1. Pr5Co2B6 in R-3m: DFT-r2SCAN (remark: metallic, and in good metals electrons carry most of the heat) Pugh ratio (K/G) 1.40, vl 5.02 km/s, shear sound velocity 3.04 km/s, average sound speed v_avg 3.36 km/s, TD 391 K, minimum lattice thermal conductivity 0.94 W m⁻¹ K⁻¹
2. Sc4Ru2Cu in R-3m: DFT-r2SCAN (remark: metallic, and in good metals electrons carry most of the heat) Pugh ratio (K/G) 3.27, vl 5.14 km/s, shear sound velocity 2.40 km/s, average sound speed v_avg 2.70 km/s, TD 304 K, minimum lattice thermal conductivity 0.79 W m⁻¹ K⁻¹
3. C2H10Cr2N2O7 in C2/c: r2SCAN+U+rVV10 Pugh ratio (K/G) 2.29, vl 4.54 km/s, shear sound velocity 2.38 km/s, average sound speed v_avg 2.66 km/s, TD 383 K, minimum lattice thermal conductivity 1.2 W m⁻¹ K⁻¹
4. C10H6F4O4 in P2_1/c: r2SCAN+rVV10 Pugh ratio (K/G) 2.71, vl 3.35 km/s, shear sound velocity 1.67 km/s, average sound speed v_avg 1.87 km/s, TD 260 K, minimum lattice thermal conductivity 0.81 W m⁻¹ K⁻¹
5. Sc2HfAs2 in P4/mbm: DFT-r2SCAN (remark: metallic, and in good metals electrons carry most of the heat) Pugh ratio (K/G) 1.51, vl 5.26 km/s, shear sound velocity 3.12 km/s, average sound speed v_avg 3.46 km/s, TD 383 K, minimum lattice thermal conductivity 0.89 W m⁻¹ K⁻¹
6. TiO in P1: r2SCAN+U Pugh ratio (K/G) 1.33, vl 7.93 km/s, shear sound velocity 4.85 km/s, average sound speed v_avg 5.36 km/s, TD 725 K, minimum lattice thermal conductivity 2.0 W m⁻¹ K⁻¹; vs experimental value: TiO (phase not stated): Debye temperature 410 K
7. NiCu3 in Imm2: DFT-r2SCAN (remark: metallic, and in good metals electrons carry most of the heat) Pugh ratio (K/G) 2.91, vl 5.30 km/s, shear sound velocity 2.57 km/s, average sound speed v_avg 2.89 km/s, TD 385 K, minimum lattice thermal conductivity 1.2 W m⁻¹ K⁻¹
8. Pt2SnBi in Pmmn: DFT-r2SCAN (remark: metallic, and in good metals electrons carry most of the heat) Pugh ratio (K/G) 3.48, vl 3.57 km/s, shear sound velocity 1.63 km/s, average sound speed v_avg 1.83 km/s, TD 196 K, minimum lattice thermal conductivity 0.49 W m⁻¹ K⁻¹
9. Ca8Ir2Cu in Cm: DFT-r2SCAN (remark: metallic, and in good metals electrons carry most of the heat) Pugh ratio (K/G) 2.22, vl 3.54 km/s, shear sound velocity 1.88 km/s, average sound speed v_avg 2.10 km/s, TD 202 K, minimum lattice thermal conductivity 0.43 W m⁻¹ K⁻¹
10. Cr4Ga in I4/m: DFT-r2SCAN (remark: metallic, and in good metals electrons carry most of the heat) Pugh ratio (K/G) 0.93, vl 6.10 km/s, shear sound velocity 4.05 km/s, average sound speed v_avg 4.43 km/s, TD 557 K, minimum lattice thermal conductivity 1.4 W m⁻¹ K⁻¹
11. MoIrPt in Imm2: DFT-r2SCAN (remark: metallic, and in good metals electrons carry most of the heat) Pugh ratio (K/G) 1.87, vl 5.46 km/s, shear sound velocity 3.05 km/s, average sound speed v_avg 3.40 km/s, TD 411 K, minimum lattice thermal conductivity 1.1 W m⁻¹ K⁻¹
12. Ti3CrC2As2 in P3m1: DFT-r2SCAN (remark: metallic, and in good metals electrons carry most of the heat) Pugh ratio (K/G) 1.56, vl 7.21 km/s, shear sound velocity 4.24 km/s, average sound speed v_avg 4.70 km/s, TD 596 K, minimum lattice thermal conductivity 1.6 W m⁻¹ K⁻¹